DFT results

- CuTi₂N (space group Cmcm): r²SCAN imaginary part of the interband dielectric function at 0.5 eV 53, imaginary part of the interband dielectric function at 0.75 eV 48, imaginary part of the interband dielectric function at 1 eV 37, imaginary part of the interband dielectric function at 1.25 eV 32, imaginary part of the interband dielectric function at 1.5 eV 28, imaginary part of the interband dielectric function at 2 eV 19
- CsInF4·2H2O (space group C2/c): r²SCAN conduction-band effective mass 0.56 m0
- In₂Ca₂Sr₂N (space group I4₁/amd): r²SCAN real dielectric function ε_1(633 nm) 2.9, imaginary part of the dielectric function at 633 nm 15
- FrPaO3 (space group Pm-3m): r²SCAN V/N 17.7 Å³ per atom
- YTe₂ (space group Immm): r2SCAN+rVV10 resistivity–mean free path product along the worst axis 256 ×10⁻¹⁶ Ω m²
- Cd₂HgSe₂S (space group Cmc2₁): r2SCAN+rVV10 bulk modulus K 56 GPa
- CoVO3 (space group P-1): r2SCAN+U elastic tensor component C11 343 GPa, elastic tensor component C12 160 GPa, elastic tensor component C13 124 GPa, elastic tensor component C22 276 GPa, elastic tensor component C23 120 GPa, elastic tensor component C33 270 GPa
- CsRbTl2Br4 (space group P2/m): r2SCAN+rVV10 average Bader volume per Cs atom 39.1 Å^3, average Bader volume per Rb atom 30.1 Å^3, average Bader volume per Tl atom 34.2 Å^3, average Bader volume per Br atom 44.0 Å^3